Calculated properties

* SiO2 on (001) silicon (model 3), Si dangling bond (backed by three Si, a centre of the Pb family) with added OH near the interface, 0.9 angstroms inside the silicon from interface 1: r2SCAN meta-GGA (remark: one site in one model; one charge is only metastable; a lower structure may be missing; the passivant also bonds to other atoms; includes a wider rearrangement of the stack; its rebonding leaves an atom further out short of a bond; its depth differs with its charge; the same calculation in HSE06 missed its lab check) defect level (+1/0) above EV of silicon -1.57 eV
* interstitial O near the interfaces of the HfO2/SiO2 stack on Si(110), SiO2 on the top face of Si(110), in the amorphous SiO2 1.1 Å from interface 1, 2-fold Si-coordinated at charge 0, 2-fold at charge -2: r2SCAN meta-GGA (remark: one site in one model; a metastable level in HSE06; its rebonding leaves an atom further out short of a bond; the same calculation in HSE06 missed its lab check) defect level (-1/-2) above EV of silicon 0.28 eV
* H interstitial near the Si3N4–Si(111) interface, on the a-Si3N4 side, 0.6 Å from interface 1, bonds: 1 N at charge +1, 1 Si at charge -1: HSE06 hybrid DFT (remark: one site in one model; one charge is only metastable; its rebonding leaves an atom further out short of a bond; this method missed its lab check) defect level (+1/0) above EV of silicon 1.62 eV, depth of the (+1/0) transition level below the Si conduction band edge -0.49 eV, trap energy ET − EV for the +1/0 transition, with respect to the a-Si3N4 valence band 3.11 eV, Ec − E(+1/0), amorphous Si3N4 1.33 eV
* Si(001)/Si4O5N2 system, Si dangling bond (backed by three Si, a centre of the Pb family) with added O near the interface, 0.9 angstroms inside the silicon from interface 1: TASK (remark: one site in one model; a lower structure may be missing; the passivant also bonds to other atoms; its rebonding leaves an atom further out short of a bond; the same calculation in HSE06 missed its lab check) defect level (0/-1) above EV of silicon 0.85 eV
* substitutional N on the Si site with added H near the HfO2/Si(001) interface, in the silicon, 2.1 Å away from interface 1 with HfO2, top (001) face: TASK (remark: one site in one model; one charge is only metastable; includes a wider rearrangement of the stack; its depth differs with its charge; the same calculation in HSE06 missed its lab check) defect level (+2/0) above EV of silicon -0.05 eV, defect level (+1/0) above EV of silicon -0.63 eV
* an N vacancy with added 2 H near the interface of Si2N2O on Si(001), 0.2 Å into the Si from interface 1: HISS (remark: one site in one model; the passivant doesn't stay bonded at the defect; the same calculation in HSE06 missed its lab check) defect level (+1/0) above EV of silicon 0.90 eV